DD-PBE0 on HSE06 geometries run on m-zirconia, Ta–Cl complex (Ta_Zr–Cl_O), charge -1, spin 1/2, on the O site with 3 Zr at a mean 2.09 Å, about C1 symmetry, nucleus: Zr with 7 O at 2.07 to 2.30 Å, 3.39 Å from the atom with the most spin (remark: this charge is never the stable one) finished: net spin on the atom (in its Voronoi cell) = 0.005 electrons
PBEsol on r2SCAN geometries run on amorphous Ta₅₀Si₂₀N₃₀ with one added Re atom, starting positions at the largest voids, after relaxation, mean over sites (remark: the same calculation in r2SCAN missed its lab check; a learned potential made the glass; an estimate, as the glass settled further at some sites; single hops understate the barrier to diffusion) finished: solution energy at the easiest hop's saddle (against bulk Re) = 2.08 eV
optB86b-vdW run on an antiparallel bilayer of CdI2-type ZnBr2 on PtSe2 in AbC BaC stacking, sites lettered from the bottom, anions in capitals, strained to a common lattice (remark: not checked against measurements) finished: valence band maximum relative to the vacuum above = -5.697 eV, conduction band minimum relative to the vacuum above = -4.341 eV
r2SCAN with a full core hole run on amorphous In-Ga-Zn oxide (In:Ga:Zn = 10:1:1), O atom (of a hydroxyl; neighbours Zn at 2.00 Å (which has 5 O), In at 2.24 Å (6 O), In at 2.32 Å (6 O); H at 0.990 Å; 0.99 Å from the defect) at interstitial H (charge +1; as a hydroxyl; nearest metals Zn at 2.5 Å, In at 2.8 Å, In at 2.9 Å, In at 3.0 Å and In at 3.0 Å), 1 eV broadening, energy scale calibrated to ZnO's measured peak (remark: not checked against measurements; a learned potential made the glass; the structure isn't a minimum in HSE06; includes a lasting rearrangement of the glass) finished: peak cross-section of the O K-edge absorption (1st of 2 peaks) = 0.81 Mb, peak cross-section of the O K-edge absorption (2nd of 2 peaks) = 1.36 Mb